Computed values

At the rev-vdW-DF2//r2SCAN+rVV10 level, Sn(NMe2)4 adsorbed on Si0.5Ge0.5(100)-(2×1), with one H on each dimer atom (adsorbed as the whole molecule, 0.82 per square nanometre) (remark: not checked against measurements; one random arrangement of the alloy; at best metastable, as a reacted form is lower in r2SCAN+rVV10) shows a binding energy to the surface (negative if bound) of -0.61 eV.
At the ωB97M-V//r2SCAN+rVV10 level, ZrCp(NMe2)3 adsorbed on hydroxylated anatase TiO2(001), with 4.7 terminal OH per nm² (adsorbed as the whole molecule, 0.78 per square nanometre) (remark: not checked against measurements; the real surface's reconstruction is left out; at best metastable, as a reacted form is lower in r2SCAN+rVV10) shows a binding energy to the surface (negative if bound) of -1.22 eV.